| Formula | Space group | System | Method | p-type PF_max (averaged over directions, model fitted to full electron-phonon matrix elements) [μW/(cm K²)] |
|---|---|---|---|---|
| BeICl | Cmmm, no. 65 | carriers: holes | a model fitted to full electron-phonon transport (PBEsol, on bands fitted to HSE06's, with spin-orbit coupling) | 4.4 |
| ZnSe (zinc selenide) | - | - | a model fitted to full electron-phonon transport (PBEsol, on bands fitted to HSE06's, with spin-orbit coupling) | 9.8 |
| antifluorite potassium selenide | Fm-3m, no. 225 | - | a model fitted to full electron-phonon transport (PBEsol, on bands fitted to HSE06's, with spin-orbit coupling) | 0.7 |
| Au3CsS2 | P-3m1, no. 164 | carriers: holes | a model fitted to full electron-phonon transport (PBEsol, on bands fitted to HSE06's, with spin-orbit coupling) | 5.6 |
| LiMg2AlTe4 | I-4 | carriers: holes | a model fitted to full electron-phonon transport (PBEsol, on bands fitted to HSE06's, with spin-orbit coupling) | 7.2 |
| ZnTe (zinc telluride) | - | carriers: holes | a model fitted to full electron-phonon transport (PBEsol, on bands fitted to HSE06's, with spin-orbit coupling) | 13 |
| Na2Te | Fm-3m | - | a model fitted to full electron-phonon transport (PBEsol, on bands fitted to HSE06's, with spin-orbit coupling) | 4.3 |
| LaHSe | P63/mmc, no. 194 | - | a model fitted to full electron-phonon transport (PBEsol, on bands fitted to HSE06's, with spin-orbit coupling) | 9.2 |